GGA-PBEsol run on AgIn4AuSn4 intermetallic [C2], on the lattice of CuIn4AuSn4 finished: electronic DOS in a window of about ±0.2 eV centered on the Fermi energy = 0.410 states/eV per atom
WC run on AlP (aluminum phosphide) [P-6m2] finished: electronic DOS in a window of about ±0.2 eV centered on the Fermi energy = 0.298 states/eV per atom, mean Fermi speed = 11.80 10⁵ m/s
GGA-PBEsol run on RuNiPt2 [P4/mmm] finished: electronic DOS in a window of about ±0.2 eV centered on the Fermi energy = 1.425 states/eV per atom, mean Fermi speed = 2.536 10⁵ m/s, spin polarization near EF = -20.09 %, maximum site-projected spin moment = 0.313 μB
AM05 run on NiPt3Pd2Au2 [Fmm2] finished: electronic DOS in a window of about ±0.2 eV centered on the Fermi energy = 1.442 states/eV per atom, spin polarization near EF = -41.73 %, maximum site-projected spin moment = 0.779 μB
LDA run on ordered FeS0.5Se0.5 [P4/nmm], +3% biaxial strain in the (001) plane (remark: doubtful) finished: electronic DOS in a window of about ±0.2 eV centered on the Fermi energy = 0.632 states/eV per atom
GGA-PBEsol run on B82 InNi2, at 6 GPa (remark: doubtful) finished: electronic DOS in a window of about ±0.2 eV centered on the Fermi energy = 0.638 states/eV per atom
LDA (VWN) run on AgSbSe2 [R-3m], on the lattice of AgAsSe2 finished: electronic DOS in a window of about ±0.2 eV centered on the Fermi energy = 0.204 states/eV per atom, mean Fermi speed = 6.322 10⁵ m/s
GGA-PBEsol run on WSiC2 [P3m1] finished: electronic DOS in a window of about ±0.2 eV centered on the Fermi energy = 0.390 states/eV per atom